Crystal  System  Method  Remark  Result
aqueous cleavage of the In-O bond of In(OH)2(H2O)-OZn(OH)(H2O)2 (a cluster model of an oxide of In, Ga, Zn or Sn, such as IGZO or ITO) by acid hydrolysis with H3O⁺  explicit solvation by 3 extra waters, 1 molar etchant, hydrolytic mechanism  PBE0-D3(BJ)/SMD//B3LYP-D4  this method missed its lab check; the metal has fewer neighbors than in many solids, so may react far more easily than its film; the metal may hold too few waters; ωB97M-V's barriers on metals are below measured ones; forms with a further bridge, which can be much lower, were left out  maximum Gibbs energy rise from the reactants or any minimum to a later transition state at 25 °C 30.6 kJ mol⁻¹; lg(k/s⁻¹) per bond from Eyring theory at 25 °C and c(etchant) = 1 mol/L 7.4
two-HF pathway for Si–O cleavage in the Si(OSiH$_{3}$)(OH)$_{2}$-OH model of SiO$_{2}$ in aqueous solution  explicit solvation by 3 extra waters, 1 molar etchant in preassociated form, associative channel, distinct from the lowest channel identified  PBE0-D3(BJ)/SMD//B3LYP-D4  this method missed its lab check  maximum Gibbs energy rise from the reactants or any minimum to a later transition state at 25 °C 67.2 kJ mol⁻¹
Sn–N bond-breaking step in wet etching of surface-oxidized tin nitride by aqueous H$_{2}$O$_{2}$ (Sn(OH)$_{3}$-NHSn(OH)$_{3}$ cluster, no O–O scission)  3 additional explicit waters, etchant concentration 1 mol/L, via initial coordination of the entering group to the metal  PBE0-D3(BJ)/SMD//B3LYP-D4  this method missed its lab check; the metal has fewer neighbors than in many solids, so may react far more easily than its film; the metal may hold too few waters; ωB97M-V's barriers on metals are below measured ones; forms with a further bridge, which can be much lower, were left out  maximum Gibbs energy rise from the reactants or any minimum to a later transition state at 25 °C 64.2 kJ mol⁻¹; lg(k/s⁻¹) per bond from Eyring theory at 25 °C and c(etchant) = 1 mol/L 1.5
aqueous cleavage of the Ge-H bond of Ge(GeH3)3-H (a cluster model of germanium) by acid hydrolysis with H3O⁺  direct mechanism with no adduct intermediate, 3 additional explicit waters, etchant concentration 1 mol/L  PBE0-D3(BJ)/SMD//B3LYP-D4  this method missed its lab check; ωB97M-V's barriers for Ge and SiGe are far above those from measured etch rates  maximum Gibbs energy rise from the reactants or any minimum to a later transition state at 25 °C 142.3 kJ mol⁻¹; lg(k/s⁻¹) per bond from Eyring theory at 25 °C and c(etchant) = 1 mol/L -12.1
oxalic-acid wet-etch step that breaks the Zn-O bond of Zn(OH)(H$_{2}$O)$_{2}$-OSn(OH)$_{3}$ in water (cluster model of an IGZO- or ITO-type oxide of In, Ga, Zn or Sn)  3 additional explicit waters, etchant concentration 1 mol/L, via initial coordination of the entering group to the metal  PBE0-D3(BJ)/SMD//B3LYP-D4  this method missed its lab check; the metal has fewer neighbors than in many solids, so may react far more easily than its film; the metal may hold too few waters; ωB97M-V's barriers on metals are below measured ones; forms with a further bridge, which can be much lower, were left out  maximum Gibbs energy rise from the reactants or any minimum to a later transition state at 25 °C 14.3 kJ mol⁻¹; lg(k/s⁻¹) per bond from Eyring theory at 25 °C and c(etchant) = 1 mol/L 10.3
Si(OH)$_{3}$-NHSiH$_{3}$ + H$_{3}$PO$_{4}$ reaction in water (Si–N bond breaking, silicon nitride cluster model)  no additional explicit waters, 1 M etchant, associative pathway  ωB97M-V/C-PCM//B3LYP-D4  this method missed its lab check; ωB97M-V's Si-N barriers are far below those from measured etch rates  maximum Gibbs energy rise from the reactants or any minimum to a later transition state at 25 °C 34.6 kJ mol⁻¹; lg(k/s⁻¹) per bond from Eyring theory at 25 °C and c(etchant) = 1 mol/L 6.7
the aqueous oxidation of the Si-Ge bond of Si(GeH3)2(OH)-GeH3 (a cluster model of SiGe) by H2O2 with NH3  3 further explicit waters, etchant at 1 mol/L, its parts already together, multistep oxidation  r2SCAN-D4/SMD//B3LYP-D4  this method missed its lab check; ωB97M-V's barriers for Ge and SiGe are far above those from measured etch rates  maximum Gibbs energy rise from the reactants or any minimum to a later transition state at 25 °C 61.4 kJ mol⁻¹; per-bond log10 TST rate (rate in s⁻¹) for 1 M preassociated etchant at T = 25 °C 2.0
wet-etch step in which HCl in water breaks the Al-O bond of the Al$_{2}$O$_{3}$ cluster model AlF$_{2}$(H$_{2}$O)-OAl(OH)$_{2}$(H$_{2}$O)  extra explicit H2O: 3, etchant: 1 mol/L, preassociated, pathway: metal binds incoming ligand first  ωB97M-V/C-PCM//B3LYP-D4  this method missed its lab check; the metal has fewer neighbors than in many solids, so may react far more easily than its film; the metal may hold too few waters; ωB97M-V's barriers on metals are below measured ones; forms with a further bridge, which can be much lower, were left out  maximum Gibbs energy rise from the reactants or any minimum to a later transition state at 25 °C 60.8 kJ mol⁻¹; per-bond log10 TST rate (rate in s⁻¹) for 1 M preassociated etchant at T = 25 °C 2.1
the aqueous cleavage of the Al-O bond of AlCl2(H2O)-OAl(OH)2(H2O) (a cluster model of Al2O3) by H2O2 (keeping its O-O bond)  3 further explicit waters, etchant at 1 mol/L, an alternative to the lowest path found, a path on which the metal first binds the new group  ωB97M-V/SMD//B3LYP-D4  this method missed its lab check; the metal has fewer neighbors than in many solids, so may react far more easily than its film; the metal may hold too few waters; ωB97M-V's barriers on metals are below measured ones; forms with a further bridge, which can be much lower, were left out  maximum Gibbs energy rise from the reactants or any minimum to a later transition state at 25 °C 60.7 kJ mol⁻¹
the aqueous cleavage of the Ti-O bond of TiF3-OSi(OH)3 (a cluster model of a silicate of Ti) by H3PO4  3 further explicit waters, etchant at 1 mol/L, a path on which the metal first binds the new group  ωB97M-V/SMD//B3LYP-D4  this method missed its lab check; the metal has fewer neighbors than in many solids, so may react far more easily than its film; the metal may hold too few waters; ωB97M-V's barriers on metals are below measured ones; forms with a further bridge, which can be much lower, were left out  maximum Gibbs energy rise from the reactants or any minimum to a later transition state at 25 °C 53.7 kJ mol⁻¹; lg(k/s⁻¹) per bond from Eyring theory at 25 °C and c(etchant) = 1 mol/L 3.4
the aqueous cleavage of the Si-Si bond of Si(OH)-Si at a corner of a ten-atom cage cut from silicon and capped with H, as on a (111) face (a cluster model of silicon) by OH⁻ with N(CH3)4⁺  3 further explicit waters, etchant at 1 mol/L, its parts already together, direct path with no adduct  PBE0-D3(BJ)/SMD//B3LYP-D4  this method missed its lab check; a lower path may exist  maximum Gibbs energy rise from the reactants or any minimum to a later transition state at 25 °C 72.3 kJ mol⁻¹; per-bond log10 TST rate (rate in s⁻¹) for 1 M preassociated etchant at T = 25 °C 0.1
Si–N bond cleavage in SiF$_{3}$-NHBH$_{2}$ (a cluster model of SiBN) by F⁻ in aqueous solution  3 additional explicit water molecules, 1 M etchant, associative mechanism  LC-ωPBE-D3(BJ)/SMD//B3LYP-D4  this method missed its lab check; ωB97M-V's Si-N barriers are far below those from measured etch rates  maximum Gibbs energy rise from the reactants or any minimum to a later transition state at 25 °C 70.7 kJ mol⁻¹; lg(k/s⁻¹) per bond from Eyring theory at 25 °C and c(etchant) = 1 mol/L 0.4
wet-etch step in which HF in water breaks the Y-O bond of the Y$_{2}$O$_{3}$ cluster model YF$_{2}$(H$_{2}$O)-OY(OH)$_{2}$(H$_{2}$O)  3 additional explicit waters, etchant concentration 1 mol/L, via initial coordination of the entering group to the metal  PBE0-D3(BJ)/SMD//B3LYP-D4  this method missed its lab check; the metal has fewer neighbors than in many solids, so may react far more easily than its film; the metal may hold too few waters; ωB97M-V's barriers on metals are below measured ones; forms with a further bridge, which can be much lower, were left out  maximum Gibbs energy rise from the reactants or any minimum to a later transition state at 25 °C 24.5 kJ mol⁻¹; lg(k/s⁻¹) per bond from Eyring theory at 25 °C and c(etchant) = 1 mol/L 8.5
the aqueous cleavage of the Si-Si bond of Si(OH)3-SiF3 (a cluster model of silicon) by water  3 further explicit waters, in pure water, associative path  PBE0-D3(BJ)/SMD//B3LYP-D4  this method missed its lab check  maximum Gibbs energy rise from the reactants or any minimum to a later transition state at 25 °C 58.8 kJ mol⁻¹; log10 k (Eyring, per bond, k in s⁻¹, 25 °C, pure water) 2.5
the aqueous cleavage of the Ge-H bond of GeH(SiH3)2-H (a cluster model of SiGe) by HF with H3O⁺  3 further explicit waters, etchant at 1 mol/L, its parts already together, direct path with no adduct  r2SCAN-D4/SMD//B3LYP-D4  this method missed its lab check; ωB97M-V's barriers for Ge and SiGe are far above those from measured etch rates  maximum Gibbs energy rise from the reactants or any minimum to a later transition state at 25 °C 125.5 kJ mol⁻¹; per-bond log10 TST rate (rate in s⁻¹) for 1 M preassociated etchant at T = 25 °C -9.2
the aqueous cleavage of the Ge-Si bond of GeH2(SiH3)-SiH3 (a cluster model of SiGe) by HF  4 further explicit waters, etchant at 1 mol/L, direct path with no adduct  ωB97M-V/SMD//B3LYP-D4  this method missed its lab check; ωB97M-V's barriers for Ge and SiGe are far above those from measured etch rates  maximum Gibbs energy rise from the reactants or any minimum to a later transition state at 25 °C 172.1 kJ mol⁻¹; lg(k/s⁻¹) per bond from Eyring theory at 25 °C and c(etchant) = 1 mol/L -17.4; log k$_{2}$ (Eyring, per bond, k$_{2}$ in M⁻¹ s⁻¹, 25 °C, infinite dilution) -17.4